DFT results

orthorhombic rubidium chloride in Cmmm, Ba_Rb, under -1.2% of biaxial strain in the (110) plane, 25% Ba; MS2; maximum site-projected spin moment 0.129 μB
diamond cubic elemental silicon in Fd3̄m; PBE0; computed band gap Eg 1.93 eV [lab value: band gap 1.11 eV (indirect)]